Computed values

With HSE06 hybrid DFT, we obtain for Se on As's site next to interstitial H in zinc-blende GaAs (F-43m) (charge +1, spin 1/2, about C3v symmetry, nucleus: Ga with 4 As at 2.44 to 2.45 Å, 6.82 Å from the atom with the most spin, mean of 3 alike) (remark: this charge is never the stable one; the isotropic part lacks core polarization) a ⁶⁹Ga isotropic hyperfine coupling of 33.6 MHz and an anisotropic part (A∥ − a_iso)/2 of the ⁶⁹Ga hyperfine interaction of 3.05 MHz. With DD-PBE0 on HSE06 geometries, we obtain for Cl on O's site next to Li on Ga's site in beta-Ga2O3 (C2/m) (charge 0, spin 1/2, on the Ga site with 4 O at a mean 1.84 Å and the O site with 3 Ga at a mean 1.91 Å, about C1 symmetry, nucleus: Ga with 4 O at 1.83 to 1.86 Å, 3.28 Å from the atom with the most spin) (remark: the isotropic part lacks core polarization) a ⁶⁹Ga isotropic hyperfine coupling of -18.5 MHz and an anisotropic part (A∥ − a_iso)/2 of the ⁶⁹Ga hyperfine interaction of 0.47 MHz.